Simulation summary

- CsBeSi<sub>3</sub>P<sub>5</sub> (C2/c, No. 15): r²SCAN mean atomic volume 21.4 A^3/atom
- Bi<sub>2</sub>In<sub>2</sub>Se<sub>5</sub> (P-3m1, No. 164), (0001) facet: r2SCAN+rVV10 surface energy per unit area 0.15 J m-2
- Cd<sub>16</sub>Ge<sub>15</sub>RuN<sub>32</sub> (P1, No. 1): r2SCANh theoretical band gap E<sub>g</sub> 0.58 eV
- Ca<sub>3</sub>Cu<sub>4</sub>WO<sub>8</sub> (C2/m, No. 12): HSE net magnetization 0.00 μB/atom
- Cu<sub>4</sub>Mg<sub>4</sub>NiO<sub>9</sub> (Cm, No. 8), (010) facet: the study of adsorption in HSE06 (starting from r2SCAN's structures) OH adsorption energy (HSE06) 1.48 eV
- ScAlTe<sub>3</sub> (Cmc2<sub>1</sub>, No. 36): r²SCAN shear modulus 12 GPa, modulus of elasticity 30 GPa
- Mg<sub>2</sub>Zn<sub>3</sub>O<sub>5</sub> (Pna2<sub>1</sub>, No. 33): HSE theoretical band gap E<sub>g</sub> 3.58 eV [lab value: Zn0.6Mg0.4O (alloy, wurtzite, P63mc): optical gap = 4.35 eV (film, 298 K, direct-gap plot, excitonic edge, barrier layer, optical transmittance)]
- ThHfO<sub>4</sub> (C2/c, No. 15): r²SCAN mean atomic volume 13.6 A^3/atom